Calculated properties

Q: What does DFT-PBE give for hexagonal HfCo₃B₂ in P6/mmm, No. 191 (compare: mixture)?
A: The Eg (PBE) is 0.00 eV.

Task: estimate the r2SCAN+rVV10 result for tetragonal Mn₂SbI in P4mm, No. 99.
Answer: density 5.08 g/cm³ and cohesive energy 2.98 eV atom⁻¹

Q: What does DFT-r2SCAN give for BaGeO3 in P212121?
A: The volume is 17 Å³ per atom.

Q: What does r2SCAN+rVV10 give for orthorhombic Cs₂RbAuGe₄ in Pmn2₁, No. 31?
A: The volume is 34 Å³ per atom.

Q: What does DFT-r2SCAN give for monoclinic Pd₂AsSe₃ in P2₁, No. 4?
A: The compression modulus is 96 GPa.

Task: estimate the r2SCAN+rVV10 result for orthorhombic NaLaTc₂O₆ in Pmc2₁, No. 26.
Answer: theoretical direct gap Eg^dir 1.38 eV

Q: What does r2SCAN+rVV10 give for orthorhombic Rb₂NiP₂ in Cmcm, No. 63?
A: The largest local moment is 0.15 μ_B, the magnetic polarization J is 0.05 T, the magnitude of the spin polarization at the Fermi level is 47 % and the lowest energy among non-FM spin configurations, referenced to FM is 11 meV per magnetic atom.

Task: estimate the r2SCAN+U result for LiFeSi2O6 in P21.
Answer: theoretical electronic band gap 1.6 eV